DFT results

With rVV10, we obtain for SnGeBi4Se8 (C2/m, #12) a density ρ of 6.806 g/cm³, an average nearest-neighbor distance ⟨d_NN⟩ of 2.911 Å, an a-axis lattice constant of 26.33 Å, a b-axis lattice constant of 4.218 Å, a cell parameter along the c axis of 7.321 Å and a lattice angle β of the conventional cell of 95.41 °.
Calculations on NaInCu2O4 (Amm2, #38) with DFT (PBEsol) yield a density ρ of 5.851 g/cm³, an average nearest-neighbor distance ⟨d_NN⟩ of 1.946 Å, an a-axis lattice constant of 3.820 Å, a b-axis lattice constant of 3.150 Å, a cell parameter along the c axis of 15.51 Å and an average distance from the Na site to its 7 nearest neighbors of 2.426 Å.
With DFT (PBE), we obtain for PbZn4S5 (I-4m2) a density ρ of 4.591 g/cm³, an average nearest-neighbor distance ⟨d_NN⟩ of 2.417 Å, an a-axis lattice constant of 3.941 Å, a cell parameter along the c axis of 29.29 Å and an average distance from the Pb site to its 4 nearest neighbors of 2.835 Å.
With DFT (PBE), we obtain for AuIn (P3m1, #156) a density ρ of 10.73 g/cm³, an average nearest-neighbor distance ⟨d_NN⟩ of 2.807 Å, an a-axis lattice constant of 3.813 Å, a cell parameter along the c axis of 7.666 Å and an average distance from the Au site to its 12 nearest neighbors of 3.301 Å.
As measured, Tl (P63/mmc) has a density of 11.85 g/cm³ (α, hexagonal, 293 K). Calculations on hcp Tl with DFT (PBE) yield a density ρ of 10.91 g/cm³.
Calculations on Li8TiO6 (P63cm) with DFT-LDA yield a density ρ of 2.463 g/cm³, an average nearest-neighbor distance ⟨d_NN⟩ of 1.869 Å, an a-axis lattice constant of 5.427 Å, a cell parameter along the c axis of 10.54 Å and an average distance from the Ti site to its 4 nearest neighbors of 1.800 Å.
Experimentally, B4Si (R-3m) has a density of 2.41 g/cm³ (rhombohedral, X-ray) and a = 6.33, c = 12.736 Å. With r2SCAN meta-GGA, we obtain for B4Si (R-3m) a density ρ of 2.548 g/cm³, an average nearest-neighbor distance ⟨d_NN⟩ of 1.840 Å, an a-axis lattice constant of 6.217 Å, a cell parameter along the c axis of 12.50 Å and a mean distance between the Si site and its first-shell neighbors of 2.074 Å.
As measured, LuF3 (Pnma) has a density of 8.3 g/cm³. With DFT (PBEsol), we obtain for LuF3 (P-3m1) a density ρ of 7.298 g/cm³.